First-principles data

With r²SCAN, we obtain for K4SiO4 in P21/c a magnetic moment of 0.0 Bohr magnetons per atom.
With r²SCAN, we obtain for K2O6TeTi in Fm-3m a magnetic moment of 0.0 Bohr magnetons per atom.
With BEEF-vdW, we obtain for AuCaZn in Pnma a magnetic moment of 0.0 Bohr magnetons per atom.
Calculations on BF2KO in P2_1/c with r2SCAN+rVV10 yield a magnetic moment of 0.0 Bohr magnetons per atom.
Calculations on Ag2InMg in Fm-3m with r²SCAN yield a magnetic moment of 0.0 Bohr magnetons per atom.
With r²SCAN, we obtain for LaLiO2 in P2_1/c a magnetic moment of 0.0 Bohr magnetons per atom.
With rev-vdW-DF2, we obtain for ordered K0.75Na0.25H in Pm-3m a magnetic moment of 0.0 Bohr magnetons per atom.
With r²SCAN, we obtain for Ca2ZrTiO6 in R3 a magnetic moment of 0.0 Bohr magnetons per atom.
Calculations on GaLa2Rh3 in R-3m with r²SCAN yield a magnetic moment of 0.0 Bohr magnetons per atom.
Calculations on lithium aluminum disulfide in Pna2_1 with r2SCAN+rVV10 yield a magnetic moment of 0.0 Bohr magnetons per atom.
Calculations on CsCaAuHg3 in P3m1 with PBEsol yield a magnetic moment of 0.0 Bohr magnetons per atom.
With r²SCAN, we obtain for Ir5Pt4B in R3m a magnetic moment of 0.0 Bohr magnetons per atom.
Calculations on ordered Na0.5Li0.5NbO3 in R3 with r²SCAN yield a magnetic moment of 0.0 Bohr magnetons per atom.
With r2SCAN+rVV10, we obtain for Be2F6Sn in Cmmm a magnetic moment of 0.0 Bohr magnetons per atom.
Calculations on ordered Zr0.75Ti0.25O2 in Pc with r²SCAN yield a magnetic moment of 0.0 Bohr magnetons per atom.
Calculations on Na2Nb3O9Rb in P3c1 with r²SCAN yield a magnetic moment of 0.0 Bohr magnetons per atom.